Formula, Space group, Case, Functional, Calculated band gap [eV]
ReSTe, R3m, +1% (0001) biaxial strain, PBE+D3(BJ), 0.00